Within r2SCAN+rVV10, a single Ag adatom on clean InP(110) is found to have a shortest distance to an P atom at the most stable adsorption site of 2.68 Å, a height above the topmost atom of the clean surface at the most stable adsorption site of 0.60 Å, a Bader charge at the most stable site of 0.13 e and an absolute Hirshfeld spin moment of the adatom at its most stable site of 0.27 Bohr magnetons.